Q: What does PBEsol give for B-V2O5?
A: The theoretical E_gap is 1.26 eV.
In the lab, V2O5 (Pmmn) shows a band gap of 2.24 eV (single crystal).

Q: What does SCAN give for RuIr [P-6m2, #187] (on the lattice of LiIr)?
A: The theoretical E_gap is 0.00 eV.

Q: What does LDA give for ordered Mg0.75Zn0.25O [P-6m2, #187]?
A: The theoretical E_gap is 2.26 eV.

Task: estimate the HSE06@PBE result for InPO3 [R3m, #160].
Answer: theoretical E_gap 1.96 eV

Task: estimate the PBE0@PBE result for ordered Ge1.5Si1.5N4 [Imm2, #44] (-2.25% biaxial strain in the (001) plane).
Answer: theoretical E_gap 4.01 eV

Q: What does HSE06@PBE give for ordered Sn0.25Si0.75O2 [C2, #5] (on the lattice of GeSi3O8)?
A: The theoretical E_gap is 5.40 eV.

Q: What does GW (G0W0 from PBE) give for LiNbO2 [P63/mmc] (remark: doubtful: the step to a band edge, which was taken from another method's bands, may not hold here)?
A: The theoretical E_gap is 2.39 eV.

Task: estimate the PBE+D3 result for 3C-SiC [F-43m, #216].
Answer: theoretical E_gap 1.38 eV
As measured, SiC (F-43m) has a band gap of 2.2 eV (3C, 298 K).